Simulation summary

crystal	symmetry	case	functional	remark	magnetization M [μB per atom]
PbMoF6	R-3	-	GGA-PBEsol	-	0.25
YbMn₂Pb₂	I4/mmm, #139	-	MS-B86bl	not the ground state; doubtful: it relaxed to a cell whose proportions differ from the given one's by over 8%; 4f moments left out	1.63
TiV₃SSe₇	Pm, #6	-	HSE12s	-	0.25
MoFe4Au	F-43m	+2% biaxial strain in the (001) plane	GGA-PBEsol	doubtful	1.07
potassium pentachlorooxomolybdate(V) (K₂MoOCl₅)	I4mm, #107	-	revTPSS	-	0.11
WMn2Zn	P4/mmm	-	GGA-PBEsol	-	0.44
Fe5CoPd4	Cmmm	-	GGA-PBEsol	-	1.69
Rh₃Co₄Ni	Pm, #6	-	SOGGA	-	1.10